Simulation summary

PtNi2Sn4 (R-3m) | DFT-r2SCAN | density of states within about 0.2 eV of the Fermi level: 0.321 states/eV per atom
Ni3Sn-type La3Al (P63/mmc) | DFT (LDA) | density of states within about 0.2 eV of the Fermi level: 1.205 states/eV per atom
ReB2-type B₂Ru, (101̄0) slab, film 10.0 angstroms in thickness | DFT-r2SCAN (remark: doubtful) | density of states within about 0.2 eV of the Fermi level: 0.344 states/eV per atom
IPdTe (P4₂/mmc, #131), (001) slab, film 5.6 angstroms in thickness | rMS-RPBEl | density of states within about 0.2 eV of the Fermi level: 0.676 states/eV per atom
FeNb₂V₃ (P6₃/mmc, #194), (101̄0) slab, film 12.9 angstroms in thickness | DFT-PBEsol | density of states within about 0.2 eV of the Fermi level: 1.268 states/eV per atom
MnP-type GePd (Pnma, #62), (110) slab, film 9.1 angstroms in thickness | DFT-HSE06 | density of states within about 0.2 eV of the Fermi level: 0.252 states/eV per atom
Ge₃Pt₂W (Pmc2₁, #26), (110) slab, film 10.1 angstroms in thickness | HSE12s | density of states within about 0.2 eV of the Fermi level: 0.302 states/eV per atom
SnPtGe (F-43m), (110) surface, 6.6 Å film | optB88-vdW (remark: doubtful) | density of states within about 0.2 eV of the Fermi level: 0.679 states/eV per atom
MnNb₄Ta₃ (P4/mmm, #123), (110) slab, film 4.5 angstroms in thickness | DFT-HSE06 (remark: doubtful: the cells may be in different spin or electronic states, so their differences needn't come from the stated change) | density of states within about 0.2 eV of the Fermi level: 0.708 states/eV per atom
ordered Hf₀.₂Zr₀.₈Zn (P4/mmm, #123), (110) slab, film 7.0 angstroms in thickness | DFT-HSE06 | density of states within about 0.2 eV of the Fermi level: 0.648 states/eV per atom
D022 MoNi₃, (100) slab, film 3.5 angstroms in thickness | DFT-HSE06 | density of states within about 0.2 eV of the Fermi level: 0.760 states/eV per atom
VCrMnSi (F-43m) | r2SCAN-L (remark: doubtful) | density of states within about 0.2 eV of the Fermi level: 0.639 states/eV per atom | mean Fermi velocity: 2.235 10⁵ m/s | spin polarisation near the Fermi level: -97.12 % | largest spin moment on one atom: 1.534 μB
ZrRhAs (P-62m), (10-10) surface, 22.9 Å film | HSEsol (remark: doubtful: the cell's symmetry or starting geometry may have kept it from a lower structure) | density of states within about 0.2 eV of the Fermi level: 0.341 states/eV per atom
AlBaPdSi₂ (I4̄m2, #119), (100) slab, film 4.3 angstroms in thickness | v2-sregTM | density of states within about 0.2 eV of the Fermi level: 0.312 states/eV per atom
MoNi₂Si₃ (R3m, #160) | DFT-r2SCAN | density of states within about 0.2 eV of the Fermi level: 0.444 states/eV per atom
V2Mo, (110) film, about 11 Å thick, with Ge for the outermost V | HSE12s | density of states within about 0.2 eV of the Fermi level: 0.487 states/eV per atom
Co₃Rh₂Ru₂ (R3m, #160), (112̄0) slab, film 3.9 angstroms in thickness | DFT-PBEsol | density of states within about 0.2 eV of the Fermi level: 1.547 states/eV per atom | spin polarisation near the Fermi level: -26.26 % | largest spin moment on one atom: 1.962 μB
GePt₂Sr (P6₃/mmc, #194) | v2-sregTM | density of states within about 0.2 eV of the Fermi level: 0.482 states/eV per atom
Mo₂N₄NbTi (P6̄m2, #187), (112̄0) slab, film 4.3 angstroms in thickness | vdW-DF-cx | density of states within about 0.2 eV of the Fermi level: 0.735 states/eV per atom
Ag₄SbSe₄ (C2/m, #12), (110) slab, film 14.7 angstroms in thickness | DFT (LDA) | density of states within about 0.2 eV of the Fermi level: 0.341 states/eV per atom
CaIrTa (P4/nmm, #129) | BEEF-vdW | density of states within about 0.2 eV of the Fermi level: 0.669 states/eV per atom
HfNbWC3 (P3m1), (11-20) surface, 4.7 Å film | r2SCAN+D3(BJ) | density of states within about 0.2 eV of the Fermi level: 0.532 states/eV per atom
Au₂Ge₂MgSr (P3̄m1, #164), (112̄0) slab, film 8.9 angstroms in thickness | r2SCAN+SOC (remark: doubtful) | density of states within about 0.2 eV of the Fermi level: 0.457 states/eV per atom
CaFeC (P4/nmm), (100) surface, 12.0 Å film | DFT-r2SCAN | density of states within about 0.2 eV of the Fermi level: 0.516 states/eV per atom
MoNZr (P4/nmm, #129), (100) slab, film 8.0 angstroms in thickness | DFT-HSE06 | density of states within about 0.2 eV of the Fermi level: 0.463 states/eV per atom
SrIn5 (P6/mmm), (11-20) surface, 10.3 Å film | HISS (remark: doubtful) | density of states within about 0.2 eV of the Fermi level: 0.385 states/eV per atom
Ag₃Au₂ (Immm, #71) | r2SCAN+rVV10 | density of states within about 0.2 eV of the Fermi level: 0.248 states/eV per atom
O₄PdPtRb₂ (Amm2, #38), (010) slab, film 4.9 angstroms in thickness | DFT-PBEsol | density of states within about 0.2 eV of the Fermi level: 0.751 states/eV per atom
HfPd₄Pt₃ (Immm, #71), (010) slab, film 8.0 angstroms in thickness | r2SCAN+SOC | density of states within about 0.2 eV of the Fermi level: 0.855 states/eV per atom
AlSb₂Y₆ (P6̄2m, #189), (101̄0) slab, film 14.1 angstroms in thickness | DFT-r2SCAN | density of states within about 0.2 eV of the Fermi level: 1.138 states/eV per atom
Mo₄TaW₄, thin (100)-oriented layer, film thickness ~10 Å, plane indexed on the ordered lattice | BEEF-vdW | density of states within about 0.2 eV of the Fermi level: 0.871 states/eV per atom
Ta11W (Cmmm), (010) surface, 6.9 Å film | DFT-PBEsol | density of states within about 0.2 eV of the Fermi level: 1.255 states/eV per atom